Calculated properties

[PBEsol ΔSCF on r²SCAN+rVV10 geometries] clean hexagonal 4H-SiC(112̄0), surface C atom (bonded to 3 Si, and to Si of the adsorbate; 0.1 Å above the adsorbate-free surface's top heavy atom) beside reacted SiMe3(NMe2) (split into C4H12NSi (on C and Si) and CH3 (on Si)), coverage 0.93 × 10¹⁴ cm⁻² (remark: its lab check passed, but had no case like this; other products may be lower): C 1s BE (vs. E_vac of the adsorbate-free surface, one-point calibration to experiment) = 288.82 eV, C 1s CLS relative to the substrate component = 0.72 eV
[rev-vdW-DF2] surface reaction SiH₃N(CH₃)₂* → N(CH₃)₂* + SiH₃* over Si-terminated tetragonal WSi₂(112) pre-covered by 6.4 Br atoms per square nanometre, in-plane cell area 1.24 nm² (remark: this method missed its lab check on clean surfaces' barriers; the layer has a lower arrangement that the search missed; the surface itself rearranges): E_a,app (from the gas-phase reactant) = 1.35 eV
[HSE06 on r²SCAN geometries] Sb-doped diamond (Fd-3m) with [Sb] = 5.5×10²¹ cm⁻³ (3.12 at.% on C sites), periodic dopants in charge state q = 0, undoped lattice parameters from r2SCAN, w/o SOC (remark: not checked against measurements): folding-corrected band slope dE/dk at the Fermi surface relative to the undoped band's = 0.93, retained spectral weight (unfolded band, Fermi surface) = 82 %, Sb-derived fraction of the band at the Fermi level E_F = 22 %, contribution of the replaced host atom to the band at the Fermi surface before doping = 3.1 %
[LAK on r²SCAN geometries] amorphous In-Zn oxide (In:Zn = 1:5), H atom (neighbours Zn at 1.68 Å (which has 3 O), In at 2.19 Å (4 O); nearest O at 2.73 and 2.93 Å) at an O vacancy holding two H (charge 0; as two H on metals; the missing O was bonded to 2 In and 2 Zn; nearest metals Zn at 1.9 Å, In at 2.2 Å, In at 2.5 Å, Zn at 2.7 Å and Zn at 3.6 Å) (remark: such values missed their lab check, which had only other elements; a learned potential made the glass): quadrupolar coupling C_Q(²H) = 0.049 MHz, EFG tensor asymmetry = 0.32
[r²SCAN ΔSCF on r²SCAN+rVV10 geometries] hydroxylated anatase TiO₂(001) slab with 4.7 terminally bound OH per nm² of surface, C atom (bonded to 2 H, C and Si) of intact adsorbed Si(nPr)(OMe)3, coverage 0.78 × 10¹⁴ cm⁻² (remark: not checked against measurements; the real surface's full reconstruction is left out): core-level C 1s binding-energy shift (relative to C bonded to 2 H, C and Si in gaseous Si(nPr)(OMe)3) = -0.31 eV, initial-state part of the C 1s shift (relative to C bonded to 2 H, C and Si in gaseous Si(nPr)(OMe)3) = 0.82 eV, final-state (screening) part of the C 1s shift (relative to C bonded to 2 H, C and Si in gaseous Si(nPr)(OMe)3) = -1.13 eV
[ωB97X-D3(BJ)] the gas-phase ligand exchange BBr3 + SiCl(CH3)3 → BBr2Cl + SiBr(CH3)3: 298 K reaction entropy at 1 bar = 8.8 J/(mol K), ΣZPE(products) − ΣZPE(reactants) = 0.6 kJ/mol
[r²SCAN] V_O + 2H near the SiO₂/4H-SiC(112̄0) interface, 0.6 Å into the a-SiO₂ from interface 1 (remark: one site in one model; the passivant doesn't stay bonded at the defect; involves a charge that breaks a bond of the interface's own; not checked against measurements): binding energy (positive if bound) relative to 2 separate atoms of interstitial H 2.1 Å into the amorphous SiO2 (Fermi level at mid-gap of 4H-SiC) = 1.05 eV, binding energy (positive if bound) relative to 2 separate atoms of interstitial H 2.1 Å into the amorphous SiO2 (Fermi level at the CBM of 4H-SiC) = -0.84 eV
[r²SCAN+rVV10] a 6-atom Bi cluster on bare Ge(100), with buckled dimers (p(2×2)), lowest heaped or upright form (remark: may include a change of the surface itself): shortest Bi-Bi bond length in the cluster = 3.00 Å, distance to the nearest surface Ge atom = 2.69 Å, cluster charge by Bader (QTAIM) partitioning = 0.34 e, net spin magnetization of the cluster by Hirshfeld partitioning = 0.0 μ_B, adhesion energy relative to the free cluster frozen in its supported geometry (positive = bound) = 8.43 eV
[r²SCAN+rVV10] α-cristobalite SiO2(101) with 4.9 single silanols per nm², reaction O-H* + Nb(NtBu)(NEt2)3 → O-Nb(NtBu)(NEt2)2* + HNEt2 (first ligand exchange), 1.63 nm² cell: vibrational zero-point contribution to the adsorption energy ΔE_ads in the pre-reaction complex = 0.02 eV, vibrational zero-point energy of the separated products relative to the separated reactants = 0.03 eV
[HSE] w-aluminium nitride, Sc-Ti pair (Sc_Al–Ti_Al), lowest formation energy configuration for each q (remark: not checked against measurements): lowest eigenvalue of the elastic dipole tensor in charge state 0 (positive for lattice expansion) = 8.2 eV, intermediate eigenvalue of the elastic dipole tensor in charge state 0 (positive for lattice expansion) = 18.3 eV, P_1 in the 0 charge state (elastic dipole principal values ordered P_1 ≥ P_2 ≥ P_3, positive for dilatation of the crystal) = 20.2 eV
[PBEsol on r²SCAN geometries] ScAl (Pm-3m), Ag on Sc's site (remark: not checked against measurements): dissolution energy of Ag with elemental bulk Ag and Sc as reference states = 0.82 eV
[HSE] rutile tin(IV) oxide (P4₂/mnm, no. 136), S substituting for O (S_O), lowest formation energy configuration for each q (remark: not checked against measurements): relaxation volume in charge state 0 = 13.0 Å3, biaxial strain coefficient of the formation energy, (001) plane, tensile strain positive, charge state q = 0 = -205 meV/%, rate of change of the formation energy with uniaxial-stress tensile strain along [100], q = 0, lowest value over orientations = -66 meV/%, strain derivative of the defect formation energy for uniaxial stress along [100] (tensile strain positive), charge state 0, maximum over defect orientations = -20 meV/%
[optB88-vdW//rev-vdW-DF2] CH₂CHCH + O → CH₂CCH + OH reaction with all species adsorbed on Rh(100) (remark: the same calculation in rev-vdW-DF2 missed its lab check): barrier height from the separately adsorbed reactants = 1.24 eV
[harmonic transition-state theory on r²SCAN+rVV10//rev-vdW-DF2] Ru(CO)₅* dissociation into Ru(CO)₄* and CO* on H-precovered Ru(0001) (10.1 H/nm²), in-plane cell area 1.59 nm² (remark: the same calculation in rev-vdW-DF2 missed its lab check on clean surfaces' barriers; a ligand is bound by another atom than usual; an adsorbed state may be short-lived; it may split as it lands; the search may have missed a lower arrangement of the layer; may be too fast, as any rise to the separated fragments isn't counted): log10 of the forward rate coefficient in s⁻¹ at 200 °C = 9.2, log10 of the forward rate coefficient in s⁻¹ at 300 °C = 10.1, log10 of the forward rate coefficient in s⁻¹ at 400 °C = 10.8
[HSE] disilicon dinitride oxide (Cmc2₁, no. 36), F substituting for O (F_O), net magnetization 1 μB (q = 0), 0 μB (q = -1), metastable geometry for q = 0 (remark: one charge is never the lowest (negative U); it has rearranged away from the named sites; one vibration describes it poorly; such values missed their lab check): electron–phonon coupling strength (Huang–Rhys factor) in charge state 0, from the geometry of charge state -1 = 85, ħΩ (charge 0, 0/-1 configuration coordinate) = 22 meV, electron–phonon coupling strength (Huang–Rhys factor) in charge state -1, from the geometry of charge state 0 = 77, ħΩ (charge -1, 0/-1 configuration coordinate) = 40 meV, full width at half maximum of the emission band at 0 K for hole capture at charge -1 = 0.57 eV
[LAK ΔSCF on r²SCAN geometries] amorphous Ga₂O₃, Ga atom (neighbours O at 1.95, 2.01, 2.01, 2.02 and 2.34 Å; H at 1.54 Å; nearest metal Ga at 2.94 Å; 1.54 Å from the defect) at an O vacancy holding one H (charge -1; as H on metal; the missing O was bonded to 3 Ga; nearest metals Ga at 1.7 Å, Ga at 1.7 Å, Ga at 2.0 Å, Ga at 3.3 Å and Ga at 3.3 Å) (remark: not checked against measurements; a learned potential made the glass; metals trap two of the electrons; without the cell's charged background, about 0.2 eV higher per unit of positive charge): ΔE_B(Ga 2p) with respect to the pristine-film Ga average = -0.60 eV
[RPBE//r²SCAN+rVV10] H-covered 2×2 InP(001) surface, reaction GaCl3(g) + H* → GaCl2* + HCl(g) (exchange with a surface group; the molecule's Cl atom bonds to the surface group's H atom, and the rest of the molecule stays on the surface) at a surface P atom, 1.39 nm² periodic cell with one H atom on every dimer (remark: not checked against measurements): pre-reaction adsorption energy, negative when bound = -0.77 eV, reaction energy ΔE, separated reactants → separated products = 0.63 eV, product-complex energy relative to the separated reactants (products adsorbed, not yet desorbed) = 0.64 eV, desorption energy of the gas-phase product = 0.00 eV
[LC-ωPBE-D3(BJ)/SMD//B3LYP-D4] Si–Ge bond cleavage in Si(GeH₃)(OH)₂-GeH₃ (a cluster model of SiGe) by F⁻ in aqueous solution, associative attack at 1 molar etchant, with 4 more water molecules included explicitly (remark: this method missed its lab check): Gibbs free energy of the reactant complex relative to the separated reactants at 25 °C = 13.9 kJ/mol, free energy of the Si–F bond-forming transition state TS1 relative to the isolated reactants at 25 °C = 41.6 kJ/mol, ΔG(INT1, adduct) at 25 °C relative to separated reactants = 32.0 kJ/mol, ΔG(isolated reactants → transition state 2) for cleavage of the Si–Ge bond at 25 °C = 47.9 kJ/mol, Gibbs free energy of the second intermediate (bond cleaved, new group on the central atom) relative to the separated reactants at 25 °C = 25.8 kJ/mol, free energy of the H-transfer transition state TS3 relative to the isolated reactants at 25 °C = 32.6 kJ/mol
[optB88-vdW//rev-vdW-DF2] the reaction NiCl2(g) + 1/4 Si2H6(g) → Ni(s) + 1/2 SiCl4(g) + 3/4 H2(g) (remark: this method missed its lab check, putting depositions too far uphill): ΔE_elec of reaction = -2.93 eV, Gibbs reaction energy at 200 °C, all gases at 1 bar each = -2.64 eV, Gibbs reaction energy at 300 °C, all gases at 1 bar each = -2.58 eV, Gibbs reaction energy at 400 °C, all gases at 1 bar each = -2.52 eV
[HSE] boron nitride (F4̄3m, no. 216), Mg-H pair (Mg_B–Hᵢ), charge +1, spin 1/2, about Cs symmetry, nucleus: N with 4 B at 1.55 to 1.57 Å, 2.36 Å from the atom with the most spin, mean of 2 alike (remark: probably depends on the cell's size): site-projected net spin of p character (PAW sphere) = 0.051 electrons
[rev-vdW-DF2] CH₃CH₂CH₃* → CH₃CH₂CH₂* + H*, Al/Cu-terminated η2-CuAl(001), axes b < c < a (remark: this method missed its lab check): activation barrier relative to the adsorbed reactant = 1.38 eV, E_a,app (from the gas-phase reactant) = 1.07 eV
[r²SCAN molecular dynamics] initially bare TiN(100), then modified (N replaced by 3 Cl: 2.8 per nm²), recoil ejection of N from the surface, kick along the outward normal to the N atom, which has 4 N-Ti bonds to the surface and lies 2.65 Å below the highest atom, 0.71 nm² cell at 0 K, one trajectory after a recoil of 11.79 eV: nitrogen height increase Δh at 66.49 fs = 3.51 Å, nitrogen height increase Δh at 122 fs = 4.00 Å, nitrogen height increase Δh at 144.46 fs = 4.52 Å, nitrogen height increase Δh at 160.36 fs = 5.05 Å, nitrogen height increase Δh at 174.63 fs = 5.57 Å
[r²SCAN+rVV10] MgO (100) surface, no adsorbates, reaction MgCl2* + DME(g) → MgCl2(DME)* (DME = 1,2-dimethoxyethane) at a top Mg atom (originally bonded to 5 O), surface area of 1.41 nm² per cell (remark: not checked against measurements; a state may be metastable): reaction energy for uptake of the ligand = -1.31 eV
[r²SCAN+rVV10] initially bare In0.5Ga0.5As(110), after adsorbing 12.3 Cl per nm², 1.46 nm² cell (remark: a rebuilt layer, which a real surface needn't reach; the alloy is an ordered stand-in): mean net atomic charge (Bader) before modification, surface In that gains 1 added Cl neighbors = 0.79 e, post-modification mean Bader charge of surface In bound to 1 added Cl = 1.01 e, average backbond length to As before the modification for surface In bound to 1 of the added Cl (intact backbonds only) = 2.637 Å, mean bond distance from surface In carrying 1 added Cl to its back-bonded As neighbors, intact bonds, after modification = 2.689 Å